DFT results

CaCuSF (P4/nmm) by AFQMC on the volume (with the RPA's size correction) -> bulk modulus by AFQMC 71 GPa, volume by AFQMC 15.10 Å³ per atom, correction by AFQMC to the volume 0.7 %